Simulation summary

## substitutional O on the Se site in freestanding 2H-MoSe2 monolayer
rev-vdW-DF2 results
remark: a lower bound, as the guest's own compounds aren't counted; not checked against measurements
neutral dopant formation energy in Mo-rich conditions with O2(g) as the O reference: -2.57 eV
neutral dopant formation energy in Se-rich conditions with O2(g) as the O reference: -1.64 eV

## Nb_W defect in freestanding single-layer 2H-WSe2 at +2% biaxial strain
r2SCAN+rVV10 results
remark: not checked against measurements
neutral formation energy with elemental references body-centred cubic niobium and tungsten: -1.11 eV

## substitutional Re on the S site in freestanding 2H-MoS2 monolayer
rev-vdW-DF2 results
remark: not checked against measurements
formation energy when neutral (from hcp Re and α-S): 6.33 eV

## substitutional La on the W site in freestanding 2H-WS2 monolayer
rev-vdW-DF2 results
remark: not checked against measurements
formation energy when neutral (from double-hcp La and bcc W): 2.44 eV

## substitutional Ru on the Mo site in freestanding 2H-MoTe2 monolayer
rev-vdW-DF2 results
remark: not checked against measurements
zero-charge defect formation energy, elemental metal reservoirs hcp Ru and bcc Mo: 1.15 eV